Computed values

CCSD(T)//ωB97X-D3(BJ) gives the EI fragmentation RhI(CO)3 + e⁻ → [CO]⁺ + RhI(CO)2 + 2e⁻ (gas phase) (remark: not checked against measurements) a thermodynamic threshold (T = 0 K) of 15.42 eV.
r2SCAN-D4//ωB97X-D3(BJ) predicts that the gas-phase dissociative ionization e⁻ + ZnMe(GeH3) → Zn(GeH3)⁺ + CH3 + 2 e⁻ (remark: not checked against measurements) has a thermodynamic threshold (T = 0 K) of 9.83 eV.
PBE0-D3(BJ)//ωB97X-D3(BJ) predicts that the gas-phase dissociative electron attachment e⁻ + SiF3(NMe2) → SiF2(NMe2)⁻ + F (remark: not checked against measurements) has a thermodynamic threshold (T = 0 K) of 5.06 eV.
ωB97M-V//ωB97X-D3(BJ) predicts that the gas-phase ion-pair formation e⁻ + Ni(EtCp)(OH) → Ni(EtCp)⁺ + OH⁻ + e⁻ (remark: not checked against measurements; a ground state's spin is unsure) has a thermodynamic threshold (T = 0 K) of 9.00 eV.
PBE0-D3(BJ)//ωB97X-D3(BJ) predicts that the gas-phase dissociative ionization e⁻ + Ir(EtCp)(C2H4)2 → Ir(EtCp)(C2H4) + C2H4⁺ + 2 e⁻ (remark: not checked against measurements) has a thermodynamic threshold (T = 0 K) of 12.38 eV.
PBE0-D3(BJ)//ωB97X-D3(BJ) gives the gas-phase dissociative electron attachment e⁻ + PH2(OEt) → PH2⁻ + OEt (remark: not checked against measurements; a structure keeps a stray imaginary mode) a thermodynamic threshold (T = 0 K) of 2.02 eV.
r2SCAN-D4//ωB97X-D3(BJ) gives the EI fragmentation C3F3 + e⁻ → [C2F]⁺ + CF2 + 2e⁻ (gas phase) (parent molecule: trifluoropropargyl radical) (remark: not checked against measurements) a thermodynamic threshold (T = 0 K) of 15.43 eV.
PBE0-D3(BJ)//ωB97X-D3(BJ) gives dissociative attachment (e + BrF → Br + F⁻, gas phase) (remark: not checked against measurements) a thermodynamic threshold (T = 0 K) of -0.76 eV.
r2SCAN-D4//ωB97X-D3(BJ) gives the gas-phase DEA reaction OsO4 + e⁻ → OsO3 + O⁻ (remark: not checked against measurements) a thermodynamic threshold (T = 0 K) of 3.60 eV.
PBE0-D3(BJ)//ωB97X-D3(BJ) gives dissociative electron attachment to gas-phase Sb(SiH3) giving Sb⁻ + SiH3 (remark: not checked against measurements) a thermodynamic threshold (T = 0 K) of 1.18 eV.
CCSD(T)//ωB97X-D3(BJ) gives the gas-phase dissociative electron attachment e⁻ + AlCl(SMe) → Al(SMe) + Cl⁻ (remark: not checked against measurements) a thermodynamic threshold (T = 0 K) of -0.22 eV.
CCSD(T)//ωB97X-D3(BJ) gives F atom elimination from NiF3 upon gas-phase electron capture to leave the NiF2⁻ anion (remark: not checked against measurements) a thermodynamic threshold (T = 0 K) of -0.46 eV.
B2GP-PLYP-D3(BJ)//ωB97X-D3(BJ) gives the gas-phase dissociative ionization e⁻ + Mo(C4H6)(CO) → Mo(CO)⁺ + 1,3-C4H6 + 2 e⁻ (ligand: butadiene) (remark: not checked against measurements) a thermodynamic threshold (T = 0 K) of 9.58 eV.
r2SCAN-D4//ωB97X-D3(BJ) predicts that the gas-phase dissociative electron attachment e⁻ + MoCl3(OEt) → MoCl2(OEt)⁻ + Cl (remark: not checked against measurements) has a thermodynamic threshold (T = 0 K) of 2.04 eV.
CCSD(T)//ωB97X-D3(BJ) gives the gas-phase ion-pair formation e⁻ + ZrCl(NH2)3 → ZrCl(NH2)2⁺ + NH2⁻ + e⁻ (remark: not checked against measurements) a thermodynamic threshold (T = 0 K) of 10.03 eV.
CCSD(T)//ωB97X-D3(BJ) predicts that dissociative electron ionisation of an isolated GeH3(NCO) molecule into GeH3⁺, neutral NCO and 2 outgoing electrons (remark: not checked against measurements) has a thermodynamic threshold (T = 0 K) of 12.18 eV.
B2GP-PLYP-D3(BJ)//ωB97X-D3(BJ) predicts that dissociative attachment (e + CoS → Co + S⁻, gas phase) (remark: not checked against measurements) has a thermodynamic threshold (T = 0 K) of 1.08 eV.
ωB97M-V//ωB97X-D3(BJ) predicts that the reaction AlCl(PH3)(g) + e⁻ → AlCl⁻(g) + PH3(g) (remark: not checked against measurements) has a thermodynamic threshold (T = 0 K) of 0.08 eV.
CCSD(T)//ωB97X-D3(BJ) predicts that F atom elimination from SiHFCl upon gas-phase electron capture to leave the SiHCl⁻ anion (remark: not checked against measurements) has a thermodynamic threshold (T = 0 K) of 3.97 eV.
B2GP-PLYP-D3(BJ)//ωB97X-D3(BJ) predicts that the gas-phase dissociative electron attachment e⁻ + Hf(MeCp)Me(OMe) → Hf(MeCp)Me⁻ + OCH3 (remark: not checked against measurements; spin-contaminated) has a thermodynamic threshold (T = 0 K) of 4.97 eV.
r2SCAN-D4//ωB97X-D3(BJ) gives dissociative ionization of gaseous AlH(OH2) into Al(OH2) + H⁺ + 2 e⁻ by electron impact (remark: not checked against measurements; a structure keeps a stray imaginary mode) a thermodynamic threshold (T = 0 K) of 16.58 eV.
ωB97M-V//ωB97X-D3(BJ) predicts that the gas-phase dissociative ionization e⁻ + AlH2(OiPr) → AlH(OiPr) + H⁺ + 2 e⁻ (remark: not checked against measurements) has a thermodynamic threshold (T = 0 K) of 17.10 eV.
PBE0-D3(BJ)//ωB97X-D3(BJ) gives Br atom elimination from VOBr upon gas-phase electron capture to leave the VO⁻ anion (remark: not checked against measurements) a thermodynamic threshold (T = 0 K) of 2.77 eV.
PBE0-D3(BJ)//ωB97X-D3(BJ) predicts that the EI fragmentation Cr(CO)2 + e⁻ → [CO]⁺ + Cr(CO) + 2e⁻ (gas phase) (remark: not checked against measurements) has a thermodynamic threshold (T = 0 K) of 14.71 eV.